Simulation summary

Q: What does rev-vdW-DF2//r2SCAN+rVV10 give for the clean p(2×2)-reconstructed Ge(100) surface with asymmetric (buckled) dimers after uptake of 9.4 F atoms/nm² (1.28 nm^2 surface supercell) (remark: a rebuilt layer, which a real surface needn't reach; r2SCAN+rVV10 missed its lab check on level shifts)?
A: The surface-modification-induced change in vacuum level relative to the electrostatic potential at the slab center is 2.38 eV.

Task: estimate the PBEsol (partly with r2SCAN force constants) + T-matrix and Boltzmann transport result for Fe on B's site in cubic BAs (F-43m) (charge +1, no free-carrier scattering, 1e20 defects/cm³) (remark: the same calculation in r2SCAN missed its lab check on dopants that give free carriers; from a small supercell, whose images affect the defect strongly).
Answer: phonon thermal conductivity k_ph at 300 K for a Casimir length of 20 nm 18.3 W/(m K), phonon thermal conductivity k_ph at 300 K for a Casimir length of 100 nm 48.6 W/(m K) and phonon thermal conductivity k_ph at 300 K for a Casimir length of 1000 nm 96.3 W/(m K)

Q: What does r2SCAN-D4//rev-vdW-DF2 give for solid Zr(C8H13O3)2(OiPr)2 (C8H13O3 has SMILES CC([O-])=CC(=O)OC(C)(C)C) (molecular solid with C2/c symmetry, 2-formula-unit primitive cell, idealized ordered version of a disordered crystal) (remark: the same calculation in rev-vdW-DF2 missed its lab check on differences between like compounds)?
A: The static-lattice sublimation energy is 123.9 kJ/mol, the ΔH_subl at 298 K (est., static energy less 2RT) is 118.9 kJ/mol and the change in D4 dispersion energy on sublimation (static, gas minus crystal) is 88.0 kJ/mol.

Q: What does DFT (PBEsol) give for S on the Si site at the (131) twin boundary in C54 TiSi₂ (1 solute atom per 0.73 nm², axes chosen with a < b < c) (remark: not checked against measurements)?
A: The effect of solute on work of separation, per solute atom, Rice-Wang (positive = cohesion-enhancing, negative = embrittling), ground-state solute site on either fracture surface is -0.66 eV.

Q: What does r2SCAN meta-GGA give for an In atom (neighbours O at 2.08, 2.08, 2.14, 2.18 and 2.30 Å; H at 2.44 Å; nearest metal In at 3.05 Å; 2.44 Å from the defect) at interstitial H (charge 0; as H on metal; nearest metals Zn at 1.9 Å, In at 2.1 Å, In at 2.4 Å, Zn at 2.8 Å and In at 3.3 Å) in amorphous mixed oxide of indium, gallium and zinc in the atomic proportions 3:1:2 (remark: a learned potential made the glass; the structure isn't a minimum in HSE06; this form is never the stable one in HSE06)?
A: The local s spin magnetization inside the PAW sphere is -0.003 electrons, the spin-up minus spin-down p occupancy of the atom's PAW sphere is -0.002 electrons and the d-projected spin population within the atomic PAW sphere is 0.005 electrons.

Task: estimate the RPBE on r2SCAN+rVV10 geometries result for a shorted capacitor of polar (Pca21) Hf0.5Zr0.5O2 (001) between Ni(001) electrodes (8 cation planes thick, ordered alloy, fcc Ni strained to fit the film, abrupt single-domain model, polarization counted from cubic fluorite) (remark: the same calculation in r2SCAN+rVV10 missed its lab check; includes any change in the interface's bonding).
Answer: ferroelectric modulation of the electron barrier height (polarisation away from minus towards the electrode) -0.17 eV

Task: estimate the HSE06 on r2SCAN+rVV10 geometries result for ZrO₂ in the tetragonal P42/nmc structure with Sr replacing 3.12% of the cations, charge-balanced by vacancies on 1.56% of the O sites (epitaxially strained to the (111) plane of the polar phase at -3% biaxial strain, in its own lowest-energy orientation, single Zr₃₁SrO₆₃ SQS) (remark: the same calculation in r2SCAN+rVV10 missed its lab check; the tetragonal cell is distorted, and is tetragonal only on average).
Answer: ΔE relative to the polar Pca2_1 film -50.7 meV per formula unit

Q: What does harmonic transition-state theory on optB88-vdW//rev-vdW-DF2 give for the surface reaction Mo(CH₃)I₃(ads) + H(ads) → MoI₃(ads) + CH₄(ads) on Mo(110) (remark: the same calculation in rev-vdW-DF2 missed its lab check on barriers; a bond is so stretched that an adsorbate may be little more than its pieces; the path may rise further; only an estimate, as no saddle converged)?
A: The log10 of the backward rate constant in site⁻¹ s⁻¹ at 300 °C and unit coverages is 4.2.

Task: estimate the rev-vdW-DF2 result for atomic N overlayer on the Al-terminated (001) plane of theta-phase CuAl₂ (cell cross-section 1.46 nm^2).
Answer: Φ(θ = 0.7 nm⁻²) 4.17 eV and Δq_Bader per adsorbate (mean, negative for electron gain) at 0.7 nm⁻² -2.30 e

Task: estimate the r2SCAN+rVV10 result for wurtzite-structure AlN containing 33.3 at.% calcium and 16.7 at.% vanadium relative to total cations (fully relaxed, single Al₂₄Ca₁₆V₈N₄₈ SQS).
Answer: density 3.216 g/cm³, effective IR-active phonon frequency for E ⊥ c 447 cm^-1 and effective polar phonon frequency for E ∥ c 435 cm^-1

Task: estimate the CCSD(T)//PBE0-D3(BJ) result for the gas-phase reaction SnF4(PMe3) → SnF4 + PMe3 (remark: not checked against measurements).
Answer: DH_298 (bond dissociation enthalpy) 125.2 kJ/mol

Task: estimate the CCSD(T)//ωB97X-D3(BJ) result for the dissociation of BFI₂ into BFI and I in the gas phase (remark: not checked against measurements).
Answer: energy required to break the bond at T = 0 K 3.32 eV

Task: estimate the vdW-DF2 result for Hf(OEt)4 adsorbed on TiN(111), with a full layer of O in the places of the next N (molecularly adsorbed at 0.68 per nm²) (remark: an idealized termination; at best metastable, as a reacted form is lower in r2SCAN+rVV10; a bond of the surface opens).
Answer: shortest bond from adsorbate O to surface Ti 1.98 Å

Q: What does r2SCAN+rVV10 give for Cl/Ni(111) with 19.2 Cl atoms nm⁻² adsorbed on the originally clean surface (0.62 nm^2 surface supercell) (remark: a lower structure may exist; a rebuilt layer, which a real surface needn't reach)?
A: The mean net atomic charge (Bader) of added Cl with 2 Ni neighbours is -0.55 e and the d_Cl-Ni (avg.), added Cl bound to 2 Ni is 2.264 Å.

Task: estimate the r2SCAN on HSE06 geometries result for H in an interstitial position complexed with a F-for-O substitution in monoclinic zirconium(IV) oxide (charge +1, spin 1/2, on the O site with 3 Zr at a mean 2.09 Å, about C1 symmetry, nucleus: Zr with 6 O at 2.11 to 2.21 Å and 1 F at 2.23 Å, with the most spin) (remark: this charge is never the stable one).
Answer: local spin population from Voronoi analysis 0.358 electrons

Task: estimate the r2SCAN+rVV10 result for lone calcium adatom on suspended monolayer 1H-MoS₂ with one Mo and three of its coordinating S atoms missing, cut from the upper surface (remark: not checked against measurements; leaving the opening costs more).
Answer: out-of-plane diffusion barrier across the sheet from the top side, from the landing site 1.24 eV and permeation barrier through the sheet from the lower side, relative to the adsorption site where the atom lands 1.31 eV